First-principles data

According to PBEsol+DMFT, K replacing Sr in RuTiSr2O6 (Fm-3m, #225) (1 in 8) has a largest persistent d-electron local moment in the paramagnet of 1.681 μ_B and a max. d-shell μ_inst of 2.115 μ_B.
At the WC level, Ag5Cu3 (I4mm) shows a DOS near E_F (about ±0.2 eV) of 0.252 states/eV per atom.